DFT results

Task: estimate the RPBE//rev-vdW-DF2 result for the surface reaction AlH(CH$_3$)$_2$I* + Cu* → AlH(CH$_3$)I* + Cu(CH$_3$)* on θ-CuAl$_2$(101) with a mixed Al/Cu surface termination (remark: this method puts whole depositions too far uphill; a bond is so stretched that an adsorbate may be little more than its pieces).
Answer: reaction energy (each species adsorbed separately) 0.36 eV

Q: What does r2SCAN on r2SCAN+rVV10 geometries give for intact adsorbed SiMe2(NMe2)2 on clean Pt(111) (coverage = 0.94/nm2)?
A: The work function with the adsorbate is 3.54 eV.

Task: estimate the ωB97X-D3(BJ) result for the gas-phase protolysis Co(acac)2 + H2O2 → Co(acac)(OOH) + Hacac (Hacac: acetylacetone (enol), acac: acetylacetonate).
Answer: Co-O distance (new bond in the first product) 1.84 Å, Co-O Mayer bond order (new bond in the first product) 1.03, Hirshfeld charge on the Co in the first product 0.43 e, H-O distance (new bond in the second product) 1.01 Å and H-O Mayer bond order (new bond in the second product) 0.86

Task: estimate the r2SCAN + harmonic transition-state theory result for I hopping between interstitial positions in Si$_2$Ti in Fddd (in its equilibrium configuration I kicks out a host Si and occupies its site, along the fastest diffusion direction [001] (a shortest, c longest), I2 pressure of 1 bar, assuming a dilute solution and no compound formation) (remark: not checked against measurements; the small cell strains the interstitial, raising its energy; the small cell strains the saddle, raising its energy; one saddle of the network is mostly a move of host atoms, with an assumed prefactor; one hop wasn't confirmed by a DFT saddle, so a barrier may be higher).
Answer: log10 of the permeability in atoms/(m s) (100 °C) -88.6, log10 of the permeability in atoms/(m s) (400 °C) -41.4 and log10 of the permeability in atoms/(m s) (800 °C) -19.4

Task: estimate the r2SCAN+rVV10 result for the reaction Si-C + HBr → Si-Br + H-C of one molecule with one Si-C bond in OSG (SiCOH) with a Si-CH$_2$-Si to Si-O-Si ratio of 1:3 (Si$_{32}$C$_{16}$O$_{48}$H$_{32}$ cell) (one 1.87 Å Si–C bond chosen for a low transition state, attacked Si bonded to 2 O and 2 C, leaving C bonded to 2 H and 2 Si at 109°, 110° and 111° to the bond, before the molecule arrives) (remark: the glass is a bond-switching model).
Answer: Bader charge of the attacked Si 3.04 e and Bader charge of the leaving C -1.44 e

Task: estimate the PBEsol on HSE06 geometries result for a Si vacancy (charge -1; spin moment 1 μB; 2.1 Å into the Si0.5Ge0.5 from the interface; nearest its centre are Ge at 2.0 Å, Si at 2.0 Å and Ge at 2.0 Å) in a stack of commensurately grown Si$_{0.5}$Ge$_{0.5}$ on the (001) surface of silicon (remark: atoms' shifts narrowly missed their lab check; one small model of the interface).
Answer: initial-state Ge 2p binding-energy shift caused by the defect (one atom 2.0 Å from the defect's centre, the lower in value of 2 sorts there) -0.60 eV, initial-state Ge 2p binding-energy shift caused by the defect (one atom 2.0 Å from the defect's centre, the higher in value of 2 sorts there) -0.11 eV, initial-state Si 2p binding-energy shift caused by the defect (one atom 2.0 Å from the defect's centre) 0.27 eV, initial-state Si 2p binding-energy shift caused by the defect (one atom 2.1 Å from the defect's centre) -0.29 eV, initial-state Ge 2p binding-energy shift caused by the defect (one atom 3.5 Å from the defect's centre) -0.09 eV and initial-state Si 2p binding-energy shift caused by the defect (one atom 3.6 Å from the defect's centre, the lower in value of 2 sorts there) -0.11 eV

Task: estimate the PBEsol (partly with r2SCAN force constants) + T-matrix and Boltzmann transport result for Er on the In site in bixbyite In2O3 in Ia-3 (indium site of C2 point symmetry, charge q = +2, scattering from mobile carriers omitted, [defect] = 1 × 10²⁶ m⁻³) (remark: the same calculation in r2SCAN missed its lab check on dopants that give free carriers).
Answer: lattice thermal conductivity at 300 K (with only the defect's mass change) 12.4 W/(m K)

Q: What does harmonic transition-state theory on RPBE//rev-vdW-DF2 give for the reaction Ni(Cp)* → Ni(cyclo[CCHCHCHCH])* + H* on Al-terminated NiAl(100)?
A: The log10 of the forward rate constant in s⁻¹ (200 °C) is -2.8, the log10 of the forward rate constant in s⁻¹ (300 °C) is -0.1, the log10 of the forward rate constant in s⁻¹ (400 °C) is 1.8 and the log10 of the backward rate constant in s⁻¹ (300 °C, per site at unit coverages) is 3.2.